DFT results

HSE06 run on bcc Au, (311) surface, 9.3 Å thick film (remark: doubtful) finished: electronic density of states near the Fermi level (within about 0.2 eV) = 0.219 states/eV per atom
r2SCAN run on Sn2SbSe4 (Fdd2, no. 43), (100) surface, 6.9 Å thick film finished: electronic density of states near the Fermi level (within about 0.2 eV) = 0.372 states/eV per atom
HSE06 run on Pd3Ta (Pmmn, no. 59), (100) surface, 11.3 Å thick film finished: electronic density of states near the Fermi level (within about 0.2 eV) = 0.396 states/eV per atom
vdW-DF run on Ni3La2 (Cmce, no. 64) finished: electronic density of states near the Fermi level (within about 0.2 eV) = 0.867 states/eV per atom
r2SCAN run on CoPtNi2 (I4/mmm), (100) surface, 5.4 Å film (remark: doubtful) finished: electronic density of states near the Fermi level (within about 0.2 eV) = 1.091 states/eV per atom
PBEsol run on YbLiO2, thin film exposing the (001) face, roughly 7 Å in thickness, outermost Yb sites occupied by Er finished: electronic density of states near the Fermi level (within about 0.2 eV) = 0.887 states/eV per atom, spin polarisation in the vicinity of the Fermi level = -99.89 %, largest atomic spin magnetic moment = 2.866 Bohr magnetons
LDA run on Sn2Ni3Cu2 (Cm, no. 8), (010) surface, 3.9 Å thick film finished: electronic density of states near the Fermi level (within about 0.2 eV) = 0.892 states/eV per atom
PBEsol+SOC run on PdFeP (P4/nmm, no. 129) finished: electronic density of states near the Fermi level (within about 0.2 eV) = 0.920 states/eV per atom
MS1 run on CaPtAl (P-62m), (10-10) surface, 5.9 Å film (remark: doubtful) finished: electronic density of states near the Fermi level (within about 0.2 eV) = 0.319 states/eV per atom
PBEsol run on ZrNiGe (Pnma), (010) surface, 5.8 Å film finished: electronic density of states near the Fermi level (within about 0.2 eV) = 1.050 states/eV per atom
r2SCAN run on Ir2Pt (P-3m1) finished: electronic density of states near the Fermi level (within about 0.2 eV) = 1.119 states/eV per atom, ⟨vF⟩ = 5.013 10⁵ m/s
v2-sregTM run on PtTa8 (Fmmm, no. 69), (001) surface, 20.5 Å thick film finished: electronic density of states near the Fermi level (within about 0.2 eV) = 0.972 states/eV per atom
HSE12 run on Mo4C3 (R3m, no. 160), (11-20) surface, 7.5 Å thick film finished: electronic density of states near the Fermi level (within about 0.2 eV) = 0.296 states/eV per atom
r2SCAN run on Ir2BaB2 (I4/mmm, no. 139), (101) surface, 3.7 Å thick film finished: electronic density of states near the Fermi level (within about 0.2 eV) = 0.474 states/eV per atom
HSE06 run on Ta3W2Mo (Cmmm), (010) surface, 6.8 Å film finished: electronic density of states near the Fermi level (within about 0.2 eV) = 0.802 states/eV per atom
HSE06 run on PtMo4Ta5 (P4/mmm, no. 123), (101) surface, 12.6 Å thick film (remark: doubtful: the cells may differ in a second way, such as a distortion that only some of them made, so their differences needn't come from the stated change) finished: electronic density of states near the Fermi level (within about 0.2 eV) = 0.499 states/eV per atom
r2SCAN+SOC run on Mg2BaSi2 (I4/mmm, no. 139), (100) surface, 6.9 Å thick film finished: electronic density of states near the Fermi level (within about 0.2 eV) = 0.482 states/eV per atom
r2SCAN run on RhTiP (P-62m, no. 189), (10-10) surface, 21.5 Å thick film finished: electronic density of states near the Fermi level (within about 0.2 eV) = 0.692 states/eV per atom
HSE06 run on Co4Ir5 (I4/mmm, no. 139) (remark: not the ground state) finished: electronic density of states near the Fermi level (within about 0.2 eV) = 0.666 states/eV per atom, spin polarisation in the vicinity of the Fermi level = -8.40 %, largest atomic spin magnetic moment = 2.301 Bohr magnetons
r2SCAN+SOC run on AlMo (Fd-3m, no. 227), (001) surface, 4.6 Å thick film finished: electronic density of states near the Fermi level (within about 0.2 eV) = 0.924 states/eV per atom
r2SCAN run on Ir5Cr (Amm2, no. 38), (110) surface, 3.4 Å thick film finished: electronic density of states near the Fermi level (within about 0.2 eV) = 1.066 states/eV per atom, spin polarisation in the vicinity of the Fermi level = 7.49 %, largest atomic spin magnetic moment = 3.103 Bohr magnetons
HSE06 run on Zr2HfC3 (P-3m1, no. 164), (10-10) surface, 5.7 Å thick film finished: electronic density of states near the Fermi level (within about 0.2 eV) = 0.281 states/eV per atom
r2SCAN+rVV10 run on ScGeTe3 (P21/m, no. 11), freestanding sheet, 2 monolayers finished: electronic density of states near the Fermi level (within about 0.2 eV) = 0.360 states/eV per atom
LDA run on Al5Co (P-3m1, no. 164), (11-20) surface, 8.4 Å thick film (remark: doubtful) finished: electronic density of states near the Fermi level (within about 0.2 eV) = 0.596 states/eV per atom
HSEsol run on ScAg8 (I4/mmm), (100) surface, 8.6 Å film (remark: doubtful) finished: electronic density of states near the Fermi level (within about 0.2 eV) = 0.401 states/eV per atom
HSE06 run on Sn2Ta (I4/mcm, no. 140), (101) surface, 10.8 Å thick film finished: electronic density of states near the Fermi level (within about 0.2 eV) = 0.417 states/eV per atom
LDA run on Ga2AgPd8 (C2/m, no. 12), (110) surface, 11.4 Å thick film finished: electronic density of states near the Fermi level (within about 0.2 eV) = 0.508 states/eV per atom
r2SCAN run on AgAu2Nb (P4/mmm, no. 123), (110) surface, 8.1 Å thick film finished: electronic density of states near the Fermi level (within about 0.2 eV) = 0.831 states/eV per atom
r2SCAN run on Al3CuFe2 (P4/mmm, no. 123) finished: electronic density of states near the Fermi level (within about 0.2 eV) = 0.483 states/eV per atom, spin polarisation in the vicinity of the Fermi level = -43.24 %, largest atomic spin magnetic moment = 2.050 Bohr magnetons
optB88-vdW run on Sn3Cu2Au (R-3, no. 148), (11-20) surface, 3.6 Å thick film finished: electronic density of states near the Fermi level (within about 0.2 eV) = 0.621 states/eV per atom
WC run on PtWNb6 (I4/mmm, no. 139) finished: electronic density of states near the Fermi level (within about 0.2 eV) = 0.768 states/eV per atom
r2SCAN run on Sn2AgPdLa (P4/nmm, no. 129) finished: electronic density of states near the Fermi level (within about 0.2 eV) = 0.410 states/eV per atom